Simulation summary

| Compound | Space group | System | Functional | Distance from the dislocation core center to the most stable site [Å] |
|---|---|---|---|---|
| Zr | P63/mmc | Zr vacancy at the prismatic ⟨a⟩ edge dislocation, Burgers vector 1/3⟨11-20⟩, line along [0001], glide plane (1-100), one defect per 10.2 Å of line | GGA-PBEsol | 1.6 |